Simulation summary

1. HfMoN2 (P-6m2, #187), -1.2% biaxial strain in the (11-20) plane: PET-OMat-S (machine-learned potential) E(ε) − E(0) 5.642 meV/atom, mean in-plane stress (negative in compression) -6.852 GPa
2. Pb2ZrTiO6 (R3m), +1.6% biaxial strain in the (0001) plane: WC (remark: doubtful: it includes the strain energy of another functional's geometry) E(ε) − E(0) 6.500 meV/atom